First-principles data

LDA predicts that a Sb_Si center (next to 2 Ge, 1 Ir and 5 Ni) in IrNi₃GeSi₃ in Pm (with 16.7% antimony) has an average DOS within approximately ±0.4 eV of the Fermi level of 0.320 states/eV per atom.

AM05 predicts that a neutral Va_C center (next to 3 Si and 1 Ta) in TaSiC₂ in R3m (28-atom host supercell) (remark: doubtful: the average over energy may be far from the value at the Fermi level itself, and can even change the other way) has an average DOS within approximately ±0.4 eV of the Fermi level of 0.359 states/eV per atom.

MS2 gives a neutral Ni_S center in pyrite-type nickel disulfide (24-atom host supercell) an average DOS within approximately ±0.4 eV of the Fermi level of 0.758 states/eV per atom.

GGA-PBEsol gives MoWCSi in P31m an average DOS within approximately ±0.4 eV of the Fermi level of 0.432 states/eV per atom and a mixing enthalpy with respect to P6̄m2 Mo₂CSi and P6̄m2 W₂CSi of -3.827 meV atom⁻¹.

r2SCAN+SOC gives CoWP in Pnma an average DOS within approximately ±0.4 eV of the Fermi level of 0.574 states/eV per atom.

GGA-PBE gives a neutral Va_Sb center (next to 4 In) in In₂GaSb₃ in P3m1 (24-atom host supercell) (remark: doubtful) an average DOS within approximately ±0.4 eV of the Fermi level of 0.188 states/eV per atom.

LDA gives O substituting for N (site 3 of 3) in Ti6CN5 in C2/m (20% O) an average DOS within approximately ±0.4 eV of the Fermi level of 0.404 states/eV per atom.

MS2 predicts that Ta substituting for Ti in C54 TiGe2 in Fddd (25% Ta) has an average DOS within approximately ±0.4 eV of the Fermi level of 0.310 states/eV per atom.